First-principles data

| compound | space group | expt. | theory | remark | result |
|---|---|---|---|---|---|
| Mo4Bi3LuN12 | C2, No. 5 | - | hybrid DFT (HSE06) | - | density 7.207 g/cm³; mean distance to the nearest neighbour 1.909 Å; lattice constant a 10.85 Å; lattice constant b 9.816 Å; lattice constant c 6.160 Å; β of the conventional cell 108.1 ° |
| MoY3S6 | R-3, No. 148 | - | DFT-PBEsol | not the ground state | density 4.324 g/cm³; mean distance to the nearest neighbour 2.518 Å; lattice constant a 11.54 Å; lattice constant c 11.09 Å; mean distance from the S site to its first shell of neighbours 2.798 Å |
| Ti3Ba4Se10 | I4/mmm, No. 139 | - | DFT (r2SCAN) | - | density 5.323 g/cm³; mean distance to the nearest neighbour 2.726 Å; lattice constant a 5.025 Å; lattice constant c 36.64 Å; mean distance from the Ti site to its 6 nearest neighbours 2.539 Å |
| WHfSe4 | P2/m, No. 10 | - | r2SCAN+rVV10 | - | density 8.353 g/cm³; mean distance to the nearest neighbour 2.580 Å; lattice constant a 6.128 Å; lattice constant b 3.529 Å; lattice constant c 6.234 Å; β of the conventional cell 90.22 ° |
| ZnPb2S3 | Amm2, No. 38 | - | DFT (r2SCAN) | - | density 6.522 g/cm³; mean distance to the nearest neighbour 2.558 Å; lattice constant a 12.01 Å; lattice constant b 3.841 Å; lattice constant c 12.71 Å; mean distance from the Zn site to its first shell of neighbours 2.289 Å |
| Al3CuPtCo | Cmmm, No. 65 | - | DFT (r2SCAN) | - | density 8.569 g/cm³; mean distance to the nearest neighbour 2.502 Å; lattice constant a 4.089 Å; lattice constant b 12.34 Å; lattice constant c 12.24 Å; mean distance from the Co site to its 14 nearest neighbours 2.662 Å |
| vanadium monoxide (VO) | I-4m2, No. 119 | VO (cubic, defect NaCl type, Fm-3m): density = 5.76 g/cm³ | DFT (r2SCAN) | - | density 4.737 g/cm³; mean distance to the nearest neighbour 1.972 Å |
| Sn2AuCu4Ag | Pmm2, No. 25 | - | DFT (r2SCAN) | - | density 10.52 g/cm³; mean distance to the nearest neighbour 2.709 Å; lattice constant a 4.411 Å; lattice constant b 5.863 Å; lattice constant c 4.861 Å; mean distance from the Au site to its 12 nearest neighbours 2.829 Å |
| titanium monotelluride (TiTe) | P-6m2, No. 187 | - | DFT (r2SCAN) | - | density 6.857 g/cm³; mean distance to the nearest neighbour 2.793 Å; lattice constant a 3.674 Å; lattice constant c 3.635 Å; mean distance from the Ti site to its 6 nearest neighbours 2.793 Å |
| AlAg6Co | P4/mmm, No. 123 | - | DFT (r2SCAN) | not the ground state | density 9.271 g/cm³; mean distance to the nearest neighbour 2.825 Å; lattice constant a 4.103 Å; lattice constant c 7.800 Å; mean distance from the Ag site to its 12 nearest neighbours 2.854 Å |
| ordered Mg0.25Cd0.75Se | P21/m, No. 11 | - | DFT (r2SCAN) | - | density 6.269 g/cm³; mean distance to the nearest neighbour 2.795 Å; lattice constant a 6.911 Å; lattice constant b 3.987 Å; lattice constant c 13.23 Å; β of the conventional cell 100.0 ° |
| fcc titanium | - | Ti (fcc, Fm-3m): a = 4.116 Å (film, nanostructure, nanocrystalline, ECR plasma sputtered on NaCl, X-ray and electron diffraction); Ti (α, hexagonal, P63/mmc): density = 4.5 g/cm³ | DFT (r2SCAN) | - | density 4.574 g/cm³; mean distance to the nearest neighbour 2.907 Å; lattice constant a 4.112 Å; mean distance from the Ti site to its 12 nearest neighbours 2.907 Å |
| Zr6GeSb2 | P-62c, No. 190 | - | DFT (r2SCAN) | - | density 7.225 g/cm³; mean distance to the nearest neighbour 2.881 Å; lattice constant a 7.572 Å; lattice constant c 7.993 Å |
| Ga4Ni3CoIr4Fe2Ti2 | Fmm2, No. 42 | - | DFT-PBEsol | - | density 12.10 g/cm³; mean distance to the nearest neighbour 2.544 Å; lattice constant a 7.714 Å; lattice constant b 7.719 Å; lattice constant c 13.74 Å; mean distance from the Ti site to its 12 nearest neighbours 2.652 Å |
| Ga2InSc2N5 | P1, No. 1 | - | DFT-PBEsol | - | density 6.358 g/cm³; mean distance to the nearest neighbour 2.108 Å |
| Ir2MnSm2 | C2/m, No. 12 | - | DFT-PBEsol | - | density 12.25 g/cm³; mean distance to the nearest neighbour 2.699 Å; lattice constant a 6.896 Å; lattice constant b 8.780 Å; lattice constant c 6.901 Å; β of the conventional cell 106.3 ° |